First-principles data

According to DFT (r2SCAN), MnWVTi (space group F-43m, cubic) has an absolute value of the spin moment μ$_{S}$ at the V site (SOC included) of 1.18 μ_B, an absolute value of the spin moment μ$_{S}$ at the W site (SOC included) of 0.35 μ_B, an absolute value of the spin moment μ$_{S}$ at the Mn site (SOC included) of 1.01 μ_B and a net μ$_{spin}$ (SOC) of 1.76 μB per formula unit.
At the DFT (r2SCAN) level, CrAuGeSe$_{3}$ (space group Cmcm, orthorhombic) shows a mean Bader effective charge Q$_{B}$ of Au of -0.05 e, a mean Bader effective charge Q$_{B}$ of Cr of 1.27 e, a mean Bader effective charge Q$_{B}$ of Ge of 0.77 e and a mean Bader effective charge Q$_{B}$ of Se of -0.66 e.
According to DFT (r2SCAN), CaIn2Ga (space group I4/mmm) has a per-atom electron population of the occupied Ga(4p) states of 2.2 and a centroid of the occupied Ga 4p PDOS (E$_{F}$ = 0) of -2.93 eV.
At the hybrid DFT (HSE06) level, KAsP$_{2}$S$_{6}$ (space group P2$_{1}$, monoclinic) shows a calculated band gap of 3.2 eV.
According to r2SCAN+rVV10, BiIn$_{2}$Sr (space group P4/mmm, tetragonal) has a dip position in the reflection spectrum of 440 nm and a reflectance R(λ$_{dip}$) of 67 %.
According to r2SCAN+rVV10, Ce4Sb3 (space group I-43d) has a principal EFG component V$_{zz}$ at the Sb site of 6.19 ×10²¹ V/m², an asymmetry parameter of the electric field gradient at Sb of 0.00, a magnitude of C$_{Q}$(Sb) of 81.3 MHz and a highest ν$_{NQR}$(Sb) of 24.4 MHz.
At the r2SCAN+rVV10 level, RuS$_{2}$O$_{8}$ (space group C2/m, monoclinic) shows a stiffness coefficient c$_{46}$ of -2.0 GPa.
At the hybrid DFT (HSE06) level, V$_{4}$Cu$_{3}$CaO$_{12}$ (space group R-3, rhombohedral) shows a calculated band gap of 1.6 eV.
According to DFT (r2SCAN), Rh$_{2}$Cs$_{3}$O$_{4}$ (space group Cmcm, orthorhombic) has a mean Bader effective charge Q$_{B}$ of Cs of 0.82 e, a mean Bader effective charge Q$_{B}$ of Rh of 0.91 e and a mean Bader effective charge Q$_{B}$ of O of -1.07 e.
According to r2SCAN+rVV10, AgNb2PS10 (space group C2/c) has a stiffness coefficient c$_{44}$ of 17.7 GPa, a stiffness coefficient c$_{55}$ of 6.7 GPa, a stiffness coefficient c$_{66}$ of 12.4 GPa, a stiffness coefficient c$_{15}$ of 1.5 GPa, a stiffness coefficient c$_{25}$ of -2.4 GPa and a stiffness coefficient c$_{35}$ of -11.9 GPa.
According to r2SCAN+rVV10, C18H28CoF6O6 (space group P-1) has a hole effective mass along a of 16 m_0.
According to DFT (r2SCAN), Sr2FeIr2 (space group Immm) has a formation energy per atom of -0.2 eV per atom.